Calculated properties

DFT-r2SCAN gives Dy3SbO3 [C2/m] a ratio of bulk to shear moduli (K/G) of 2.22, a speed of longitudinal sound waves of 4.57 km s⁻¹, a transverse elastic wave velocity v<sub>t</sub> of 2.42 km s⁻¹, a mean sound speed of 2.71 km s⁻¹, a characteristic Debye temperature Θ of 305 K and a minimum lattice thermal conductivity κ<sub>min</sub> of 0.75 W/(m·K).
DFT-r2SCAN gives Sr<sub>2</sub>Ni<sub>2</sub>As<sub>2</sub>N [C2/m, #12] an ε<sub>2</sub> at 3 eV excluding the intraband (Drude) term of 4.7 and an ε<sub>2</sub> at 5 eV excluding the intraband (Drude) term of 6.3.
DFT-HSE06 gives KUO<sub>2</sub>(CO<sub>3</sub>) [P6<sub>3</sub>/mmc, #194] a computed direct gap E<sub>g</sub>^dir of 3.36 eV.
r2SCAN+U gives NaMoO(PO<sub>4</sub>) [C2/c, #15] a magnetic moment of 0.00 μB per atom.
DFT-r2SCAN predicts that BaZn<sub>2</sub>V<sub>2</sub>O<sub>8</sub> [R-3, #148] has a closest V–O contact distance of 1.66 Å, a closest Zn–O contact distance of 2.06 Å and a closest Ba–O contact distance of 2.95 Å.
DFT-HSE06 predicts that RbPaS<sub>3</sub> [Pm-3m, #221] has a computed energy band gap of 2.13 eV.
DFT-r2SCAN gives Pr<sub>5</sub>Sn<sub>3</sub> [P6<sub>3</sub>/mcm, #193] a shear modulus μ of 32.7 GPa, a Young's modulus E of 81.3 GPa, a Poisson ratio of 0.25, a theoretical density of 6.67 g/cm3, a bulk modulus of 52.8 GPa and a universal anisotropy index (5G_V/G<sub>R</sub> + K<sub>V</sub>/K<sub>R</sub> − 6) of 0.08.
DFT-r2SCAN predicts that HfGa<sub>4</sub>Al [P2<sub>1</sub>/m, #11] has a mean atoms-in-molecules (AIM) basin volume for Hf of 15.7 Å3, a mean atoms-in-molecules (AIM) basin volume for Ga of 18.6 Å3 and a mean atoms-in-molecules (AIM) basin volume for Al of 13.9 Å3.